Computed values

[HSE] diamond cubic elemental silicon, nitrogen at a substitutional site adjacent to gold at a substitutional site, charge +1, spin 1/2, about C1 symmetry, nucleus: Si with 4 Si at 2.32 to 2.36 Å, 6.09 Å from the atom with the most spin (remark: the isotropic part lacks core polarization): isotropic hyperfine interaction with the ²⁹Si nucleus = -10.7 MHz, silicon-29 dipolar hyperfine coupling constant (A∥ − A_iso)/2 = -4.85 MHz
[ωB97M-V/SMD//B3LYP-D4 with no outer waters] [CoCl3(H2O)3](aq), geometry: octahedral, multiplicity: 1: smallest Wiberg bond order among the Co–Cl bonds = 0.46, greatest Wiberg index W(Co–Cl) = 0.57, lowest Co–O(H2O) WBI = 0.25, maximum Co–OH₂ Wiberg bond index = 0.33
[r²SCAN] cobalt disilicide (CoSi2) [Fm-3m, #225], free-standing 0.62 nm diameter [110] nanowire, 9 atoms per unit cell, composition Co3Si6: broken-bond fraction of the ideal bulk-truncated structure (bulk bonds ≤ 2.76 Å) = 36 %, fraction of undercoordinated atoms in the ideal bulk-cut structure = 100 %
[PBEsol ΔSCF on r2SCAN+rVV10 geometries] clean α-Al2O3(0001) slab, N atom (bonded to 2 C and Zr, and to Al of the surface; one of 2 alike) of intact adsorbed ZrCp(NMe2)3, adsorbed at an areal density of 0.73/nm² (remark: its lab check passed, but had no case like this; partly dissociated, with a bond stretched by over 18%; at best metastable, as a reacted form is lower): N 1s core-level binding energy (CLBE, from the surface's pre-adsorption vacuum level, aligned to one measured peak) = 403.45 eV
[LC-ωPBE-D3(BJ)/SMD//B3LYP-D4] aqueous cleavage of the Si-O bond of SiF2-O in the ring SiF2O(SiH2O)2 (a cluster model of strained SiO2) by water, pure water, 3 explicit water molecules added, via the associative pathway (remark: this method missed its lab check): ΔG(separated reactants → reactant complex) at 25 °C = 18.0 kJ/mol, Gibbs free energy of the first transition state (Si-O bond formation) relative to the separated reactants at 25 °C = 37.0 kJ/mol, ΔG of the first intermediate (adduct) vs. separated reactants at 25 °C = 28.3 kJ/mol, ΔG of TS2 vs. separated reactants (H transfer, 25 °C) = 27.2 kJ/mol, ΔG of the second intermediate vs. separated reactants (adduct, 25 °C) = 26.6 kJ/mol, G(TS3, Si-O breaking + H transfer) − G(separated reactants) at 25 °C = 32.4 kJ/mol
[HSE06-D3(BJ)//r2SCAN+rVV10] SiO2 (amorphous, dried, strained exposed Si, 1.4 free OH/nm²), GeCl4 adsorbed, supercell area of 1.45 nm² (remark: not checked against measurements; one patch of a glass that a learned potential made; the slab has a lower form): molecular adsorption energy (negative if bound) = -0.72 eV
[HSE] zinc-blende aluminium arsenide [F-43m, #216], carbon on the aluminum site, neutral charge state with 1 unpaired electron (remark: from a small supercell, whose images affect the defect strongly): onsite force constant Φii of the carbon atom along any direction = 9.3 eV/Å²
[r2SCAN on r2SCAN+rVV10 geometries] Ru(0001), with a full layer of H in fcc hollows, Si atom (in C9H24NO3Si, which has no bond to the surface; bonded to 3 O and C) of reacted (3-aminopropyl)triethoxysilane (turned into C9H24NO3Si (with H from the slab, with no bond to the surface)), coverage 0.63 per nm² (remark: other products may be lower): Bader atomic charge q(Si) in the electronic ground state = 3.09 e
[r2SCAN+rVV10] amorphous Si3N4 with 4.3 NH2 and 4.3 NH per nm², reaction Ru(dmbd)(CO)3 → RuC9H10O3(NH2)* (in which the surface's Si-N bond parts, with what it took from the surface in brackets; Ru(dmbd)(CO)3 = tricarbonyl(2,3-dimethylbutadiene)ruthenium) at a full inhibitor layer of acetylacetone (enol) (bound by Hacac + NH2* → C5H7O2* + NH3; 3.4 per nm²), less one molecule per cell,, 1.16 nm² cell (remark: not checked against measurements; its edge-sharing tetrahedra may be unusually reactive; one patch of a glass that a learned potential made; the slab has a lower form): apparent barrier (transition state vs. separated reactants) = 0.96 eV, activation barrier from the adsorbed state = 1.75 eV, increase in TS energy caused by the inhibitor, relative to the uninhibited surface, each at its best site = -0.03 eV, energy of the adsorbed products relative to the separated reactants = 0.50 eV
[B2GP-PLYP-D3(BJ)//ωB97X-D3(BJ)] gas-phase negative ion formation via e⁻ + CoBr(CO) → Co(CO)⁻ + Br (remark: not checked against measurements): minimum energy thermochemically required for the reaction at 0 K = 3.55 eV
[optB88-vdW//rev-vdW-DF2] hydrogen transfer from adsorbed SiH2N(CH3)2 to the Si-terminated (10-11) surface of hexagonal MoSi2 to form adsorbed SiHN(CH3)2 (remark: the same calculation in rev-vdW-DF2 missed its lab check; the surface itself rearranges): Ea from the adsorbed reactant = 0.05 eV
[r²SCAN] Cl-doped amorphous In-Zn-O (one Cl_O, In:Zn = 2:1), mean over sites, Fermi level at the conduction band minimum, against ½Cl2 and ½O2 (remark: a learned potential made the glass; not checked against measurements; the sites that gave a value needn't be typical; some sites trap no further electrons; some of its traps are shallow in r2SCAN, and may ionise in a larger cell): energy of formation for charge state -1 = 3.10 eV
[PBEsol + dilute-defect thermodynamics] ruthenium monoaluminide (RuAl) [Pm-3m, #221], antisite ruthenium on the aluminum sublattice (remark: not checked against measurements; uses lower magnetic states in which it wasn't relaxed): apparent defect formation energy at 300 °C, stoichiometric composition = 1.15 eV, effective formation energy at 300 °C with 0.2 at.% excess Al = 2.29 eV, effective formation energy at 300 °C with 0.2 at.% excess Ru = 0.00 eV
[RPBE//rev-vdW-DF2] CO on O-precovered Rh(111) (4.0 O/nm²), A = 1.01 nm² (remark: the same calculation in rev-vdW-DF2 missed its lab check on clean surfaces; the search may have missed a lower arrangement of the layer): E_ads (negative if bound) = -1.48 eV, coverage-induced change in adsorption energy from the clean surface (positive if weaker) = 0.10 eV
[r²SCAN] ZnO [P63mc], Br on O's site at the I1 stacking fault on (0001), charge +1: bromine Bader net charge at the nearest site to the fault plane = -0.56 e, distance between bromine and its closest atom, for Br on the site nearest the fault plane = 2.458 Å, Q_Bader(Br), far from the fault = -0.56 e, shortest bond length of Br in the bulk-like region away from the fault = 2.458 Å
[r²SCAN] bixbyite diindium trioxide, oxygen self-interstitial adjacent to tungsten on the indium site, In site (6 × O, 2.13–2.23 Å), q = +3: Bader effective charge of an individual O atom at a distance of 4.0 Å from the defect center = -1.28 e
[PBE0-D3(BJ)] gaseous SnCl3(NH2): shortest Sn–Cl bond distance between the central atom and a ligand = 2.297 Å, max. Sn-Cl bond length (central atom to ligand) = 2.312 Å, Sn-L bond length (L bound through N) = 1.997 Å, partial charge on the central Sn from IAO population analysis = 1.38 e, QTAIM charge on the central Sn = 2.09 e
[rev-vdW-DF2] the reaction MoO(NH)(OH)Cl2* → MoO(NH)Cl2* + OH* on Mo/N-terminated β-Mo2N(001): Mo–O distance in the transition state, breaking bond = 3.05 Å, ν‡ (magnitude of the imaginary frequency, fixed slab) = 140 cm⁻¹, transition-state net Bader charge of the adsorbate = -1.74 e, ΔE_ZPE‡ for the forward reaction = -0.02 eV
[r2SCAN+rVV10//rev-vdW-DF2] the reaction NH* + O* → OH* + N* on Al/Ir-terminated IrAl(110) (remark: the same calculation in rev-vdW-DF2 missed its lab check): transition-state energy relative to the separately adsorbed reactants = 1.74 eV
[r²SCAN] anatase TiO2 [I41/amd], Cl migration by the interstitial mechanism, path: the lowest for long-range travel within one plane, charge +1 (remark: a rival form or path lies close; not checked against measurements): lowest principal value of the elastic dipole difference, saddle point minus orientation-averaged ground state (positive = expansive) = -8.2 eV, intermediate principal value of the saddle-point elastic dipole tensor relative to the orientation-averaged ground state (positive = expansive) = 6.6 eV, maximum eigenvalue of the elastic dipole difference P_saddle − ⟨Pgs⟩, with ⟨ ⟩ the average over orientations (positive = expansive) = 15.6 eV
[ωB97M-V without VV10//ωB97X-D3(BJ)] gaseous VO(OiPr), name: isopropoxooxovanadium (remark: not checked against measurements): rotationally averaged electronic polarisability in the static limit = 11.6 Å³
[r²SCAN] wurtzite gallium mononitride [P63mc, #186], palladium on the gallium site, global-minimum configuration found for each charge state (remark: not checked against measurements): minimum principal component of the elastic dipole tensor for q = 0 (positive = expansive) = 6.6 eV, middle principal value of the elastic dipole tensor Pij at q = 0 (positive = expands the crystal) = 6.6 eV, maximum eigenvalue of the elastic dipole tensor Pij for q = 0 (positive = expansive) = 7.0 eV
[scalar-relativistic r2SCAN] neutral K atom interacting with a second neutral K atom in vacuum, pair energy minus the sum of the isolated-atom energies, lowest state found (remark: not checked against measurements): interatomic potential at 3 Å = 0.078 eV, interatomic potential at 3.25 Å = -0.139 eV
[DD-RSH-CAM] Y3Al5O12 garnet, carbon interstitial defect (remark: a lower state may be missing; this method missed its lab check): most positive stable charge = 4 e, lowest stable charge state q = -2 e